Calculated properties

1. TiHf2Se3Te3 in P3m1, trigonal, at 2 GPa: r2SCAN+D3(BJ) electronic density of states near the Fermi level (within about 0.2 eV) 0.241 states/eV per atom
2. Ti2Pt3 in C2/m: vdW-DF3-opt1 electronic density of states near the Fermi level (within about 0.2 eV) 0.861 states/eV per atom